DFT results

compound  space group  method  remark  result
Na₂Si₃TeO₁₀  P-1, #2  DFT (r2SCAN)  -  net moment 0.0 μB per atom
PdSmSb  P6₃mc, #186  DFT-PBE  4f moments left out  net moment 0.0 μB per atom
Li5Al3Mo2O10  Cmc21  r2SCAN+U  -  net moment 0.0 μB per atom
ZrSCl  Pmmn, #59  DFT (r2SCAN)  -  net moment 0.0 μB per atom
VNb₂S₄  Cc, #9  r2SCAN+rVV10  -  volume 17 Å³ per atom
CrAsO₃  P6₃mc, #186  r2SCAN+U  -  net moment 0.0 μB per atom
Be₅B₁₂  R3m, #160  r2SCANh  -  net moment 0.0 μB per atom
LuBO₃  Cm, #8  DFT-PBE  -  energy of formation -3.0 eV per atom